Calculated properties

## AlN [No. 186], hexagonal wurtzite, (0001)[1-100] shear superimposed on a constant hydrostatic tensile preload of 2 GPa, other stresses relaxed, stress and strain zeroed after preloading
PBEsol results
remark: not checked against measurements
τ_ideal (true shear stress, first peak): 19.2 GPa
engineering shear strain at peak shear stress: 28 %

## a-SiO2 with an OH site density of 4.1 sites/nm², (2,4-dimethylpentadienyl)(ethylcyclopentadienyl)ruthenium adsorbed on a full inhibitor layer of (dimethylamino)trimethylsilane (bound by SiMe3(NMe2) + H* → SiC3H9* + C2H7N; 2.8 per nm²), 1.45 nm² periodic slab model
r2SCAN+rVV10 results
remark: not checked against measurements; one patch of a glass that a learned potential made; the slab has a lower form
adsorption energy of the intact molecule, negative when bound: -0.58 eV

## system of two uncharged Te atoms in free space, lowest state identified, spin-unrestricted SCF
scalar-relativistic r2SCAN results
⟨S²⟩ value at R = 0.8 Å: 2.01
⟨S²⟩ value at R = 0.9 Å: 2.01
⟨S²⟩ value at R = 1 Å: 2.02
⟨S²⟩ value at R = 1.1 Å: 2.01
⟨S²⟩ value at R = 1.2 Å: 2.01
⟨S²⟩ value at R = 1.3 Å: 2.01

## amorphous InGaZnO4 (cooled at 3 K/ps), Ga atom (bonded to 5 O; 3.70 Å from the defect) at an O vacancy holding one H (charge +1; as H on metal; the missing O was bonded to 2 Ga and 1 Zn; nearest metals Ga at 1.8 Å, Ga at 2.0 Å, Zn at 2.7 Å, Zn at 2.9 Å and Zn at 3.2 Å)
HSE06 on r2SCAN geometries results
remark: such values missed their lab check; a learned potential made the glass
C_Q (e²qQ/h) of ⁷¹Ga: 18.5 MHz

## atomic N on GaN(0001) with a 3:1 mix of OH and H2O on the top-layer Ga atoms, adsorbate surface density 0.95 × 10¹⁸ m⁻²
rev-vdW-DF2//r2SCAN+rVV10 results
remark: not checked against measurements; the slab has an unscreened polarization field; the surface is metastable, as it has a lower form; at best metastable, as a reacted form is lower in r2SCAN+rVV10; a bond of the surface opens
adsorption energy, defined as E(adsorbate/surface) − E(surface) − E(free adsorbate): -1.35 eV
adsorption energy with respect to 1/2 N2(g): 3.81 eV

## an isolated pair of neutral Li and K atoms, lowest electronic state found, positive if the K end is positive
scalar-relativistic r2SCAN results
dipole moment at a separation of 1.2 Å: 4.27 D
dipole moment at a separation of 1.3 Å: 4.03 D
dipole moment at a separation of 1.4 Å: 3.79 D
dipole moment at a separation of 1.5 Å: 3.55 D
dipole moment at a separation of 1.6 Å: 3.34 D
dipole moment at a separation of 1.8 Å: 2.99 D

## bare W(110) surface, bis(diethylamino)silane adsorbed on a full inhibitor layer of aniline (bound by aniline → C6H6N* + ½ H2; 2.0 per nm²), less one molecule per cell,, 1.48 nm² supercell, gas pressure 10 Pa
transition-state theory on r2SCAN+rVV10 results
remark: not checked against measurements; with estimated vibrations
log10 θeq of the intact molecule at 250 °C, neglecting reactions: 0.0

## ZnTe, Li_Zn, μi = μi(pure element) for every species
r2SCAN+rVV10 with HSE06 band edges results
remark: not checked against measurements
defect formation energy with EF halfway between the VBM and CBM: -0.86 eV
equilibrium charge state for a mid-gap Fermi level: -1 e

## clean (100)-oriented TiN surface, reaction [C4H7O]* + MoF6 → F* + [C4H7O]MoF5* at a full inhibitor layer of butanal (bound by butanal → C4H7O* + ½ H2; 5.6 per nm²), 1.78 nm² periodic slab model
optB88-vdW//r2SCAN+rVV10 results
remark: not checked against measurements; from a constrained structure, not a true saddle; the top may be a constrained point on the way into the layer
TS energy relative to separated reactants: -0.14 eV

## polar orthorhombic (Pca21) HfO2 with La on 6.25% of the cation sites, Sc on 6.25% of the cation sites and compensating vacancies on 3.12% of the O sites, stress-free, one quasi-random Hf28La2Sc2O62 cell, single domain, axis 1 the long one and 3 along the polarization as counted from fluorite
r2SCAN+rVV10 results
clamped-ion piezoelectric stress constant e33: 0.53 C m⁻²
relaxed-ion minus clamped-ion piezoelectric constant e33: -2.02 C m⁻²
elastic constant C33 without internal-strain relaxation: 428 GPa

## unpassivated β-Si3N4 (0001) surface, etch step CH2F2(g) → CH2F (on 1 N) + F (on 1 Si) (CH2F2 breaking its C-F bond), lateral cell size: 1.50 nm²
HSE06-D3(BJ)//r2SCAN+rVV10 results
remark: not checked against measurements; the surface is metastable, as it has a lower form
activation barrier relative to the adsorbed reactants: 0.34 eV
barrier height relative to the separated reactants: -0.67 eV
reverse activation barrier: 2.67 eV

## hydrogen-passivated (2×1) reconstruction of the silicon (001) surface, outside the reaction site, reaction CH3* + H* → CH4(g) (recombinative desorption) at neighbouring atoms of two dimers in one row (Ge-CH3 and Ge-H), 2.36 nm² simulation cell
r2SCAN+rVV10 results
TS distance between the C and H atoms that become bonded: 1.42 Å
d(Ge–C) at the TS (bond cleaved): 2.24 Å
d(Ge–H) at the TS (bond cleaved): 1.92 Å
lower bound on the imaginary frequency of the transition state: 1266 cm-1

## alpha-Al2O3, Y_Al, with 1 × 10²⁰ cm⁻³ of charge-neutral defects
r2SCAN + T-matrix and Boltzmann transport results
remark: this method missed its lab check
average defect scattering rate of 2 THz phonons from mass contrast alone: 0.46 ns⁻¹
average defect scattering rate of 3 THz phonons from mass contrast alone: 3.4 ns⁻¹
average defect scattering rate of 4 THz phonons from mass contrast alone: 20 ns⁻¹
average defect scattering rate of 6 THz phonons from mass contrast alone: 210 ns⁻¹
average defect scattering rate of 8 THz phonons from mass contrast alone: 85 ns⁻¹
average defect scattering rate of 12 THz phonons from mass contrast alone: 41 ns⁻¹

## Te substitutional at the Se site of freestanding single-layer 1T-ZrSe2
HSE06 results
remark: such values missed their lab check
(2+/0) transition level above the valence band: -0.19 eV
(2+/0) transition level below the conduction band: 1.40 eV
ε(+2/0) vs. vacuum: -6.37 eV

## threefold-coordinated Ga with a dangling bond, bonded to two As and one O, near the interface of Al2O3 on the Ga-terminated GaAs(001) surface, 0.8 Å into the GaAs from interface 1, the upper cation-terminated (001) face of GaAs against Al2O3, total charge 0, reaction: Ga-H + HF → Ga-F + H2
RPBE results
remark: one path at one site in one model; not checked against measurements
transition-state energy relative to the isolated neutral passivated site and gas-phase HF: 1.46 eV
asymptotic reaction energy (separated reactants to separated products): -1.08 eV

## monoclinic HfO2 [P21/c], vacancy of Hf, net spin 1 μB at charge +1 and 0 μB at charge 0
r2SCAN results
remark: the same atoms are lower as another defect; such values missed their lab check
accepting-mode phonon energy ħΩ for charge state +1, along the +1/0 configuration coordinate: 23 meV
Franck–Condon relaxation energy in charge state 0 after a vertical transition from charge state +1: 1.20 eV
Huang–Rhys factor for lattice relaxation after the charge-state change +1 → 0, evaluated in charge state 0: 32
accepting-mode phonon energy ħΩ for charge state 0, along the +1/0 configuration coordinate: 32 meV
emission FWHM at 0 K for electron capture in charge state +1: 0.58 eV

## the transition state of the gas-phase ligand exchange BBr3 + AlCl3 → BBr2Cl + AlBrCl2, singlet path, step 1 of 2
ωB97X-D3(BJ) results
absolute frequency of the imaginary mode: 162 cm-1
Hirshfeld group charge Q of the atoms originating from the first reactant: 0.16 e

## Pd5GaAs [No. 123], crystal structure from r2SCAN
HSE06 + Boltzmann transport with a constant mean free path results
remark: not checked against measurements
orbital contribution to the transverse MR ratio (3-axis avg., B·λ = 100 T·nm): 1.4 %
orbital contribution to the transverse MR ratio (3-axis avg., B·λ = 1000 T·nm): 43 %
relative resistivity change from orbital motion in a longitudinal magnetic field, averaged over three axes at Bℓ = 100 T nm: 0.35 %
relative resistivity change from orbital motion in a longitudinal magnetic field, averaged over three axes at Bℓ = 1000 T nm: 7.7 %

## B at the coincidence interface of Rh(111) with Si-terminated 3C-SiC(111), one solute atom per 0.75 nm², matched at 4:3 surface cells, rotated by 30°, SiC strained by 0.7% and 0.7%
PBEsol results
remark: not checked against measurements; an idealized interface, with no sites tried inside the SiC
E_seg at the most stable segregation site, relative to an interstitial site in bulk Rh (negative if bound): -0.27 eV

## bare Mo(110) surface, MoCl5 adsorbed on a full inhibitor layer of bis(dimethylamino)dimethylsilane (bound by SiMe2(NMe2)2 → SiC6H17N2* + ½ H2; 2.0 per nm²), 1.54 nm² supercell, gas pressure 10 Pa
transition-state theory on optB88-vdW//r2SCAN+rVV10 results
remark: not checked against measurements; the adsorbed precursor is ionized, so this holds only at about one per cell; with estimated vibrations
log10 θeq of the intact molecule at 400 °C, neglecting reactions: 0.0

## gas-phase reaction BF2(OH) → BF2 + OH
ωB97M-V//PBE0-D3(BJ) results
remark: not checked against measurements
bond dissociation enthalpy, ΔH_298: 632.6 kJ mol⁻¹
free energy change ΔG for the reaction at 298 K, 1 bar: 586 kJ mol⁻¹
free energy change ΔG for the reaction at 500 K, 1 bar: 553 kJ mol⁻¹
free energy change ΔG for the reaction at 700 K, 1 bar: 521 kJ mol⁻¹

## ZnO, C_O, charge -1, spin 1/2, about C1 symmetry, nucleus: O with 4 Zn at 1.95 to 2.03 Å, 3.22 Å from the atom with the most spin
r2SCAN on HSE06 geometries results
remark: in a test radical the isotropic part was over 25% off the all-electron value
¹⁷O A_iso: -17.3 MHz
anisotropic ¹⁷O hyperfine coupling constant b (A∥ = a + 2b): -4.95 MHz

## amorphous indium gallium zinc oxide with an atomic ratio of In:Ga:Zn = 3:1:1, O atom (bonded to 2 In and 1 Ga at 1.85 to 2.19 Å), defect-free, melt-quenched sample 2
r2SCAN with semicore states results
remark: such values missed their lab check; a learned potential made the glass
C_Q(¹⁷O): 5.46 MHz

## substitutional nitrogen impurity (N_O) in an amorphous oxide of Ga and Zn in the atomic ratio 1:5
HSE06 (relaxed in HSE06) results
remark: a learned potential made the glass; not checked against measurements, and a related check on crystals missed
std. dev. of ΔEr among sites (O vacancy filling, reactant ½N2, charge state 0 to -1, Fermi level at the CB minimum): 0.47 eV
std. dev. of ΔEr among sites (O vacancy filling, reactant ½N2, charge state +2 to -1, Fermi level at the CB minimum): 0.85 eV

## H2O adsorbed on the Al-terminated Al3Ta(110) surface
detailed balance with unit sticking on optB88-vdW//rev-vdW-DF2 results
remark: the same calculation in rev-vdW-DF2 missed its lab check on binding energies
log10 of the desorption rate constant in s⁻¹ at 200 °C: 9.9
log10 of the desorption rate constant in s⁻¹ at 300 °C: 10.7
log10 of the desorption rate constant in s⁻¹ at 400 °C: 11.3

## second transition state in the aqueous cleavage of the Si-O bond of SiH2(OH)-OSiH3 (a cluster model of hydrogen silsesquioxane) by HF, 3 further explicit waters, etchant at 1 mol/L, associative path; at this point: H transfer
ωB97M-V/SMD//B3LYP-D4 results
Si(central)–O(leaving) Wiberg index: 0.40
intrinsic atomic orbital partial charge on the central silicon atom: 1.41 e
IAO-derived partial atomic charge on the O being displaced: -0.92 e

## Ru(0001), with a quarter layer of O in hcp hollows (2×2), C atom (bonded to 3 H and Al, and to Ru of the surface) of intact adsorbed AlMe3, coverage 0.99 per nm²
r2SCAN on r2SCAN+rVV10 geometries results
remark: partly dissociated, with a bond stretched by over 18%; at best metastable, as a reacted form is lower
ground-state Bader charge of C: -0.54 e
QTAIM charge of C in the presence of the core hole, including the hole's charge: -1.31 e
adsorbate's uptake of Bader electrons in response to core ionisation (overstates the charge transfer): 0.58

## Sm-substituted polar orthorhombic Hf0.5Zr0.5O2 with Sm on 6.25% of cation sites and 1.56% of the O sites vacant to compensate it, stress-free, one Hf15Zr15Sm2O63 SQS, monodomain, 1 = long axis, 3 = polarization direction with fluorite as the nonpolar reference
HSE06 results
remark: not checked against measurements
piezoelectric tensor component d33: -1.8 pm/V
piezoelectric tensor component d31: -3.7 pm/V
piezoelectric tensor component d32: -2.2 pm/V
piezoelectric tensor component d15: -4.1 pm/V
piezoelectric tensor component d24: 6.4 pm/V
thin-film piezoelectric coefficient d33,f along c, substrate-clamped: -3.48 pm/V

## Σ11 (113)[1-10] symmetric tilt grain boundary in diamond-cubic Si
PBEsol results
remark: not checked against measurements
separation work: 2.60 J m-2

## tetragonal (P42/nmc) ZrO2 co-doped with Y on 6.25% and Ce on 3.12% of the cation sites, with compensating vacancies on 1.56% of the O sites, stress-free, Zr29Y2CeO63 SQS supercell, one configuration
r2SCAN+rVV10 results
ECN of Y: 7.8
mean interatomic distance from Y to its bonded neighbors: 2.316 Å
ECN of Zr: 6.7
mean interatomic distance from Zr to its bonded neighbors: 2.157 Å
ECN of Ce: 7.8
mean interatomic distance from Ce to its bonded neighbors: 2.317 Å

## antipolar Pbca polymorph of ZrO2 co-substituted with aluminum (6.25% of metal sites) and cerium (3.12% of metal sites) and compensated by oxygen vacancies (1.56% of oxygen sites), stress-free, Zr29Al2CeO63 SQS supercell, one configuration
r2SCAN+rVV10 results
ECN of Al: 5.4
mean interatomic distance from Al to its bonded neighbors: 1.945 Å
ECN of Zr: 6.7
mean interatomic distance from Zr to its bonded neighbors: 2.143 Å
ECN of Ce: 6.6
mean interatomic distance from Ce to its bonded neighbors: 2.281 Å

## gas-phase ion-pair formation e⁻ + FeCp(CO)2 → Fe(CO)2⁺ + Cp⁻ + e⁻
r2SCAN-D4//ωB97X-D3(BJ) results
remark: not checked against measurements
0 K thermochemical limit for the reaction: 9.41 eV